DFT results

[r2SCAN+rVV10] bare W(110), (tert-butylimido)tris(dimethylamido)tantalum adsorbed on a full inhibitor layer of aniline (bound by aniline → C6H6N* + ½ H2; 2.7 per nm²), less one molecule per cell,, 1.48 nm² cell (remark: not checked against measurements; its electronic state is in doubt): molecular adsorption energy (negative if bound) = -1.20 eV
[HSE06-D3(BJ)//r2SCAN+rVV10] a-HfO2 (6.7 OH/nm²), reaction O-H* + Y(MeCp)3 → O-Y(MeCp)2* + MeCpH (Y(MeCp)3 = tris(methylcyclopentadienyl)yttrium) at a full inhibitor layer of butanethiol (bound by BuSH + OH* → C4H9S* + H2O; 3.3 per nm²), 1.19 nm² surface unit cell (remark: not checked against measurements; a spectator ligand has slipped on or left its metal; a surface atom is drawn up, over an unknown barrier; an unconfirmed saddle; crowded by its periodic images; one patch of a glass that a learned potential made): activation barrier (from the adsorbed state) = 2.23 eV
[r2SCAN+rVV10] clean copper (111) surface, reaction Hf(OiPr)4 → Hf(OiPr)3* + OiPr* (Hf(OiPr)4 = tetraisopropoxohafnium) at a full inhibitor layer of acetic acid (bound by AcOH → C2H3O2* + ½ H2; 6.7 per nm²), 1.48 nm² surface unit cell (remark: not checked against measurements; a product has no bond to the surface, and might desorb; a surface atom is drawn up, over an unknown barrier; the inhibitors move aside, over an unknown barrier): reaction energy (from the separated reactants to the adsorbed products) = 0.79 eV
[r2SCAN+rVV10] pristine TiN(100), (ethylcyclopentadienyl)(pyrrolyl)ruthenium adsorbed on a full inhibitor layer of butanethiol (bound by BuSH → C4H9S* + ½ H2; 5.6 per nm²), 1.78 nm² surface unit cell (remark: its electronic state is in doubt; the reference layer relaxed to a lower form): shortest distance from the molecule's N to an inhibitor's H = 2.61 Å, height of the precursor's Ru above the undisturbed layer's top heavy atom = 4.0 Å, net Bader charge of the adsorbed molecule = 0.00 e
[transition-state theory on optB88-vdW//r2SCAN+rVV10] amorphous Si3N4 surface with 4.3 NH2 nm⁻² and 4.3 NH nm⁻², reaction [C2H4S2]H* + Hf(NMe2)4 → [C2H4S2]Hf(NMe2)3* + HNMe2 (Hf(NMe2)4 = tetrakis(dimethylamido)hafnium) at a full inhibitor layer of 1,2-ethanedithiol (bound by ethanedithiol + NH2* → C2H5S2* + NH3; 3.4 per nm²), less one molecule per cell,, 1.16 nm² surface unit cell, gas-phase pressure of 10 Pa (remark: not checked against measurements; its edge-sharing tetrahedra may be unusually reactive; one patch of a glass that a learned potential made; the reference layer relaxed to a lower form; the slab has a lower form; with estimated vibrations): Arrhenius activation energy of the reaction from the adsorbed state (250 °C) = 0.26 eV, log10 of the rate constant of the reaction from the adsorbed state in s⁻¹ (250 °C) = 10.6, log10 of the reverse rate constant in s⁻¹ (250 °C) = 8.5, log10 of the reaction probability per collision (250 °C) = -0.1
[transition-state theory on r2SCAN+rVV10] amorphous Al2O3 with 7.2 OH per nm², bis(acetylacetonato)dioxomolybdenum adsorbed on a full inhibitor layer of acetylacetone (enol) (bound by Hacac + OH* → C5H7O2* + H2O; 3.6 per nm²), less one molecule per cell,, 1.11 nm² cell, gas at 10 Pa (remark: not checked against measurements; crowded by its periodic images; one patch of a glass that a learned potential made; the slab has a lower form; with estimated vibrations): log10 of the equilibrium fractional coverage by the intact molecule, ignoring reactions (250 °C) = -5.0
[r2SCAN+rVV10] clean molybdenum (110) surface, reaction C6H17N2Si* → CH2* + C5H15N2Si* at a full inhibitor layer of bis(dimethylamino)dimethylsilane (bound by SiMe2(NMe2)2 → SiC6H17N2* + ½ H2; 2.0 per nm²), 1.54 nm² surface unit cell: Si-C distance at the transition state (a bond that the reaction breaks) = 1.98 Å, lower bound on the transition state's imaginary frequency = 121 cm-1, zero-point correction to the activation barrier = -0.05 eV
[transition-state theory on optB88-vdW//r2SCAN+rVV10] clean ruthenium (0001) surface, reaction Hf(NMe2)4 → Hf(NMe2)3* + NMe2* (Hf(NMe2)4 = tetrakis(dimethylamido)hafnium) at a full inhibitor layer of butylsilane (bound by SiH3(nBu) → SiC4H10* + H2; 6.3 per nm²), 1.57 nm² surface unit cell, gas-phase pressure of 10 Pa (remark: not checked against measurements; a surface atom is drawn up, over an unknown barrier; from a constrained structure, not a true saddle; its electronic state is in doubt; the final products' energy is unknown; the inhibitors move aside, over an unknown barrier; the reference layer relaxed to a lower form; with estimated vibrations): log10 of the net rate per site in s⁻¹, ignoring competing reactions (150 °C) = -80.0, log10 of the net rate per site in s⁻¹, ignoring competing reactions (250 °C) = -66.0, log10 of the net rate per site in s⁻¹, ignoring competing reactions (350 °C) = -56.5